Computed values

Task: estimate the rev-vdW-DF2 result for the elementary step CH2C(CH2)CH2O* + * → CH2C(CH2)CHO* + H* on Ru(0001) (remark: this method missed its lab check).
Answer: transition-state energy relative to the adsorbed reactant 0.43 eV

Task: estimate the a mean-field microkinetic model on RPBE//rev-vdW-DF2 (worse than guessing on published processes) result for thermal ALD of IrAl on Al/Ir-terminated IrAl(110) from IrCp(CO)2, then Al(C2H5)3 (doses: 10 Pa for 2 s then 100 Pa for 10 s, with 5 s purges) (remark: this model missed its lab check; the model has no sink for the precursor's carbon, so any that stays limits growth; no growth of IrAl, with solid C favoured; that may be false, as this functional puts deposition too far uphill).
Answer: net number of Al atoms deposited per unit area per cycle at 100 °C 0.00 atoms/nm², net number of Ir atoms deposited per unit area per cycle at 100 °C 0.00 atoms/nm², net number of Al atoms deposited per unit area per cycle at 200 °C 0.00 atoms/nm², net number of Ir atoms deposited per unit area per cycle at 200 °C 0.00 atoms/nm², net number of Al atoms deposited per unit area per cycle at 300 °C 0.00 atoms/nm² and net number of Ir atoms deposited per unit area per cycle at 300 °C 0.00 atoms/nm²

Q: What does scalar-relativistic r²SCAN give for an isolated neutral Si–Ga atom pair (lowest electronic state found, interaction energy divided by the bare nuclear Coulomb repulsion) (remark: not checked against measurements)?
A: The V(r)/[Z₁Z₂e²/(4πε₀r)] at a separation of 0.5 Å is 0.0683, the V(r)/[Z₁Z₂e²/(4πε₀r)] at a separation of 0.6 Å is 0.0477, the V(r)/[Z₁Z₂e²/(4πε₀r)] at a separation of 0.7 Å is 0.0317, the V(r)/[Z₁Z₂e²/(4πε₀r)] at a separation of 0.8 Å is 0.0212, the V(r)/[Z₁Z₂e²/(4πε₀r)] at a separation of 0.9 Å is 0.0145 and the V(r)/[Z₁Z₂e²/(4πε₀r)] at a separation of 1 Å is 0.0103.

Q: What does r²SCAN ΔSCF on r²SCAN+rVV10 geometries give for a surface Zr atom (bonded to 6 O, and to F of the adsorbate; 0.8 Å below the adsorbate-free surface's top heavy atom; one of 2 alike) beside reacted hexafluorobutadiene (split into C4F4 (on O and Zr) and 2 × F (on Zr)) on pristine (-111) facet of m-ZrO2 (at a coverage of 0.75/nm²) (remark: its lab check passed, but had no case like this; other products may be lower; less sure for a transition metal in a compound)?
A: The XPS chemical shift of Zr 3d5/2 from the substrate component is 0.23 eV, the Zr 3d5/2 XPS shift due to initial-state effects, measured from the substrate's own peak is -0.02 eV and the Zr 3d5/2 XPS shift due to final-state effects, measured from the substrate's own peak is 0.25 eV.

Q: What does B2GP-PLYP-D3(BJ)//ωB97X-D3(BJ) give for the electron-induced cleavage of a free (SiCl3)2O molecule into neutral SiCl3O, the SiCl3⁺ fragment ion and 2 outgoing electrons (parent molecule: hexachlorodisiloxane) (remark: not checked against measurements)?
A: The 0 K thermochemical limit for the reaction is 13.80 eV.

Task: estimate the r²SCAN + T-matrix and Boltzmann transport result for a zinc-for-boron substitution in c-boron nitride (charge -1, defect conc. 1E20 cm-3, w/o free-carrier scattering) (remark: this method missed its lab check on dopants that give free carriers; the defect's scattering is probably a little low).
Answer: LTC at 300 K with the defect modelled solely by changes in interatomic force constants 497 W/(m K)

Q: What does transition-state theory on PBE0-D3(BJ) with Lindemann falloff give for the gas-phase reaction SiCl3OC(CH3)(CHC(CH3)(O)) → CH3C(O)CHCCH2 + SiCl3OH (remark: the same calculation in ωB97M-V missed its lab check on main-group rates)?
A: The log10 of the first-order rate constant in s⁻¹ at 300 °C under 100 Pa of N2 is -13.6.

Q: What does ωB97M-V/SMD//B3LYP-D4 give for Ga-O bond cleavage by H3PO4 in aqueous solution in Ga(OH)2(H2O)-OSn(OH)3 (a cluster model for In, Ga, Zn or Sn oxides such as IGZO or ITO) (extra explicit waters: 3, etchant: 1 M, path: new group binds to the metal first) (remark: this method missed its lab check; rough, as its top isn't a saddle; the metal has fewer neighbors than in many solids, so may react far more easily than its film; the metal may hold too few waters; ωB97M-V's barriers on metals are below measured ones; forms with a further bridge, which can be much lower, were left out)?
A: The gas-phase electronic energy component of the Gibbs free energy of activation at 25 °C is 31.6 kJ mol⁻¹, the continuum solvation contribution to the Gibbs energy of activation at 25 °C is 26.2 kJ mol⁻¹, the ZPE correction to the activation free energy at 25 °C is -11.8 kJ mol⁻¹, the thermal enthalpy correction to ΔG‡ (excluding ZPE) at 25 °C is 1.0 kJ mol⁻¹ and the activation entropy term −TΔS‡ at 25 °C is -4.4 kJ mol⁻¹.

Q: What does LAK on r²SCAN geometries give for an O atom (bonded to 3 Ga; 2.98 Å from the defect) at an O vacancy (charge 0; the missing O was bonded to 1 In and 2 Ga; nearest metals In at 1.1 Å, Ga at 1.5 Å, Ga at 3.2 Å, Ga at 3.3 Å and Ga at 3.4 Å) in In-Ga-Zn oxide (amorphous, 1:4:1 metal atomic ratio) (remark: such values missed their lab check; a learned potential made the glass; includes a lasting rearrangement of the glass)?
A: The ¹⁷O QCC (C_Q) is 6.22 MHz.

Q: What does r²SCAN-D4/SMD//B3LYP-D4 with 12 explicit outer waters give for the substitution of N2H4 for H2O in aqueous [Ni(H2O)6]²⁺ to form [Ni(N2H4)(H2O)5]²⁺ (ligand, in any protonation state: hydrazine) (remark: the same calculation in ωB97M-V/SMD missed its lab check; the method's mean absolute error on like measurements is 1.9 log units)?
A: The log10 of the complex formation constant at 25 °C is 4.6.

Task: estimate the optB88-vdW//rev-vdW-DF2 result for Ru4Al13 (C2/m).
Answer: heat of formation -0.53 eV per atom

Task: estimate the HSE06-D3(BJ)//r²SCAN+rVV10 result for the etch step (*Si)GeCl3 + Cl(g) → *Si• + GeCl4(g) (Cl• breaking the last Ge-Si back bond, from the Ge side) on Si(111):H with one H per top Si (1.15 nm² surface cell) (remark: this method missed its lab check on barriers; its electronic state is in doubt; semilocal DFT tends to lower or remove radicals' barriers; the saddle covers only a later part of the step).
Answer: activation barrier from the start of the path -0.02 eV and max_(i<j) (Ej − Ei) along the reaction path, including desorption 0.51 eV

Q: What does hybrid DFT (HSE06) give for interstitial H near the interface of Si3N4 with Al0.25Ga0.75N of either polarity (N-face (000-1) Al0.25Ga0.75N/Si3N4 interface 2, 5.8 Å on the Al0.25Ga0.75N side, bonded to 1 N in charge state +1, to 3 Al in charge state -1) (remark: one site in one model; its depth differs with its charge; this method missed its lab check; includes rebonding)?
A: The ΔQ (+1/-1) is 6.0 amu^½ Å.

Q: What does HISS give for a dangling bond of O3≡Si• type near the Si(110)/SiO2 interface (4.3 Å into the amorphous SiO2 from interface 2, total charge 0, reaction: Si• + HF → Si-F + H) (remark: one path at one site in one model; the released atom ends up bonded, not free; may include a change elsewhere in the stack; the reactants have a lower arrangement; not checked against measurements)?
A: The EIS − E(DB⁰) − E(HF, gas) is 0.22 eV.

Task: estimate the ωB97M-V without VV10//ωB97X-D3(BJ) result for gaseous SiH3(iPr) (name: isopropylsilane).
Answer: net dipole moment 0.87 D

Q: What does rev-vdW-DF2 give for an individual Ni atom on an uncovered NiAl(110) substrate (remark: the same calculation in r2SCAN+rVV10 missed its lab check on metal adatoms; the program warned about an electronic state)?
A: The adatom adsorption energy, E_ads = E(slab+atom) − E(slab) − E(atom) is -3.883 eV.

Task: estimate the r²SCAN+rVV10 result for a 2-atom Ni cluster on Rh(111) (lowest form found, unreacted with the surface) (remark: this method missed its lab check; the slab's magnetism may be an artefact).
Answer: cluster binding energy per atom vs. separated adatoms on the surface (positive = bound) 0.14 eV, E_(N−1) + E1 − EN (adsorbed clusters and isolated adatom) 0.28 eV, per-atom energy with the bulk metal as zero 0.93 eV and per-atom atomisation energy of the adsorbed cluster into gas-phase atoms, leaving the clean slab 3.92 eV

Task: estimate the HSE06 on r²SCAN geometries result for an In atom (bonded to 6 O at 2.10 to 2.30 Å) in amorphous InGaZnO4 quenched at 270 K/ps (defect-free, melt-quenched sample 3) (remark: such values missed their lab check, which had only other elements; a learned potential made the glass).
Answer: ¹¹⁵In quadrupole coupling C_Q (eQV_zz/h) -101 MHz

Q: What does transition-state theory on r²SCAN+rVV10 give for the reaction N-H* + Ru(EtCp)(NC4H4) → N-Ru(NC4H4)* + EtCpH (Ru(EtCp)(NC4H4) = (ethylcyclopentadienyl)(pyrrolyl)ruthenium) on AlN(0001) with 3/4 ML NH2 and 1/4 ML NH3 on the top-layer Al atoms (surface cell area 1.00 nm², p = 10 Pa) (remark: this method missed its lab check on sticking probabilities; a higher saddle may lie on the way; a lower path may exist; a structure isn't fully relaxed; crowded by its periodic images; the polar slab has an unscreened field; with estimated vibrations)?
A: The log10 of net reaction events per site per second at 150 °C, disregarding competing reactions is -21.7, the log10 of net reaction events per site per second at 250 °C, disregarding competing reactions is -17.6, the log10 of net reaction events per site per second at 350 °C, disregarding competing reactions is -14.8 and the log10 of net reaction events per site per second at 450 °C, disregarding competing reactions is -12.8.

Task: estimate the HSE06 on r²SCAN geometries result for an O atom (bonded to 2 In and 2 Ga; 3.59 Å from the defect) at an O vacancy (charge +2; the missing O was bonded to 3 In and 1 Ga; nearest metals In at 2.1 Å, Ga at 2.1 Å, In at 2.4 Å, In at 2.7 Å and Ga at 3.1 Å) in amorphous In-Ga oxide (In:Ga = 2:1) (remark: such values missed their lab check; a learned potential made the glass).
Answer: ¹⁷O QCC (C_Q) -2.88 MHz

Q: What does hybrid DFT (HSE06) give for polar orthorhombic (Pca21) ZrO2 with Zn on 3.12% of the cation sites and W on 3.12% of the cation sites (stress-free, one quasi-random Zr30ZnWO64 cell, single domain, axis 1 the long one and 3 along the polarization as counted from fluorite) (remark: not checked against measurements)?
A: The piezoelectric modulus d33 is -2.0 pm/V, the piezoelectric modulus d31 is -9.1 pm/V, the piezoelectric modulus d32 is -2.6 pm/V, the piezoelectric modulus d15 is -6.1 pm/V, the piezoelectric modulus d24 is 6.8 pm/V and the d33,f piezo coefficient of a clamped thin film (c-axis direction) is -4.61 pm/V.

Task: estimate the DFT (PBEsol) result for aluminum–silicon co-doped tetragonal HfO2 (P42/nmc), on 6.25% and 3.12% of cation sites respectively, with 1.56% of O sites vacant as compensation (zero stress, one Hf29Al2SiO63 special quasirandom structure (SQS)) (remark: the same calculation in r2SCAN+rVV10 missed its lab check; the tetragonal cell is distorted, and is tetragonal only on average).
Answer: mean static dielectric constant at fixed strain 30.8, lowest principal static dielectric constant at constant strain 19.5, intermediate principal component of the static permittivity tensor (clamped) 33.2 and largest principal static relative permittivity ε^S 39.7

Task: estimate the rev-vdW-DF2//r²SCAN+rVV10 result for the reaction Cl* + H* → HCl(g) (recombinative desorption) at neighbouring atoms of two dimers in one row (Ge-Cl and Ge-H) on otherwise clean germanium(001)-2×1 with one arsenic atom bonded to the first atom as its dimer partner (2.56 nm² surface cell) (remark: r2SCAN+rVV10 missed its lab check on barriers; no saddle was found).
Answer: activation barrier 1.67 eV

Task: estimate the rev-vdW-DF2 result for the CHCHO/Co(0001) adsorption system.
Answer: shortest adsorbate-to-substrate C–Co bond distance 1.94 Å, shortest adsorbate-to-substrate O–Co bond distance 1.98 Å, max. C-H bond length (adsorbate) 1.11 Å, r(C–C) within the adsorbate 1.42 Å and r(C–O) within the adsorbate 1.36 Å